With HSE06 hybrid DFT, we obtain for the complex formed by a carbon vacancy and fluorine replacing carbon in 4H-CSi (4H polytype, charge +2, spin 1/2, on the quasi-cubic site of C and the quasi-cubic site of C, about C1 symmetry, nucleus: Si with 4 C at 1.88 to 1.89 Å, 6.26 Å from the atom with the most spin) (remark: the isotropic part lacks core polarization) an isotropic ²⁹Si hyperfine coupling a of -15.6 MHz and an axial ²⁹Si hyperfine coupling b (A∥ = a + 2b) of -2.32 MHz.

With PBEsol on HSE06 geometries, we obtain for the complex formed by an indium substitutional and a boron substitutional in diamond cubic Si (#227) (charge -1, spin 1/2, about C3v symmetry, nucleus: Si with 4 Si at 2.36 to 2.39 Å, 3.54 Å from the atom with the most spin, mean of 3 alike) (remark: the isotropic part lacks core polarization) an isotropic ²⁹Si hyperfine coupling a of -24.2 MHz and an axial ²⁹Si hyperfine coupling b (A∥ = a + 2b) of -5.39 MHz.

With r2SCAN on HSE06 geometries, we obtain for the complex formed by an interstitial oxygen atom and an interstitial hydrogen atom in beta-N₄Si₃ (charge 0, spin 1/2, about C1 symmetry, nucleus: Si with 4 N at 1.72 to 1.76 Å, 2.82 Å from the atom with the most spin) (remark: this charge is never the stable one; the isotropic part lacks core polarization) an isotropic ²⁹Si hyperfine coupling a of 8.65 MHz and an axial ²⁹Si hyperfine coupling b (A∥ = a + 2b) of -0.88 MHz.

Calculations on the complex formed by a silicon vacancy and fluorine replacing oxygen in N₂OSi₂ (#36) (charge -2, spin 1/2, about C1 symmetry, nucleus: Si with 3 N at 1.63 to 1.79 Å and 1 O at 1.66 Å, 4.46 Å from the atom with the most spin) with PBEsol on HSE06 geometries (remark: the isotropic part lacks core polarization) yield an isotropic ²⁹Si hyperfine coupling a of -13.3 MHz and an axial ²⁹Si hyperfine coupling b (A∥ = a + 2b) of -1.83 MHz.

With HSE06 hybrid DFT, we obtain for the complex formed by an interstitial hydrogen atom and carbon replacing silicon in α-quartz O₂Si (charge 0, spin 1/2, about C1 symmetry, nucleus: Si with 4 O at 1.60 to 1.61 Å, 2.93 Å from the atom with the most spin) (remark: this charge is never the stable one; the isotropic part lacks core polarization) an isotropic ²⁹Si hyperfine coupling a of -14.4 MHz and an axial ²⁹Si hyperfine coupling b (A∥ = a + 2b) of -2.28 MHz.

Calculations on a vacancy of Si in zinc-blende SiGe (F-43m) (an ordered alloy, charge -1, spin 3/2, about Td symmetry, nucleus: Si with 4 Ge at 2.40 to 2.41 Å, 6.17 Å from the atom with the most spin, mean of 12 alike) with r2SCAN on HSE06 geometries (remark: the isotropic part lacks core polarization) yield an isotropic ²⁹Si hyperfine coupling a of -4.30 MHz and an axial ²⁹Si hyperfine coupling b (A∥ = a + 2b) of -0.76 MHz.

Calculations on the complex formed by a native oxygen interstitial and silicon replacing indium in c-In₂O₃ (charge 0, spin 1/2, on the In site with 6 O at a mean 2.19 Å, about C1 symmetry, nucleus: Si with 4 O at 1.62 to 1.68 Å, part of the defect, 3.49 Å from the atom with the most spin) with HSE06 hybrid DFT (remark: this charge is never the stable one; the isotropic part lacks core polarization) yield an isotropic ²⁹Si hyperfine coupling a of -8.01 MHz and an axial ²⁹Si hyperfine coupling b (A∥ = a + 2b) of -3.62 MHz.